Computed values

[PET-OMAD-S (machine-learned potential)] tetragonal Ta2CuAl (I4/mmm, tetragonal): bulk modulus K = 164 GPa
[DFT (PBEsol)] PbHfSe3 (P-1): bulk modulus K = 28 GPa
[hybrid DFT (HSE06)] rhombohedral Ti2Nb2Ru (R-3m, rhombohedral): bulk modulus K = 178 GPa
[DFT (PBEsol)] hexagonal Zr4InSiN2 (P-6m2, hexagonal): bulk modulus K = 158 GPa
[DFT (PBEsol)] VIr2Ni2 (C2/m): bulk modulus K = 295 GPa
[PET-OMat-S (machine-learned potential)] orthorhombic Cs2Pb2I5Br (Amm2, orthorhombic): bulk modulus K = 14 GPa
[MACE-MPA-0 (machine-learned potential)] TiTaPtAl3 (Amm2): bulk modulus K = 162 GPa
[hybrid DFT (HSE06)] cubic LaPtCu4 (F-43m, cubic): bulk modulus K = 112 GPa
[DFT (PBEsol)] orthorhombic ScGaAl2N4 (Cmmm, orthorhombic): bulk modulus K = 240 GPa
[MACE-MPA-0+D3(BJ) (machine-learned potential)] CaNbSbO6 (Cm): bulk modulus K = 89 GPa
[DFT (PBEsol)] tetragonal BaMn2SbAs (I4mm, tetragonal) (remark: not the ground state): bulk modulus K = 71 GPa
[DFT (PBEsol)] triclinic Cu2AlGaSTe3 (P1, triclinic): bulk modulus K = 63 GPa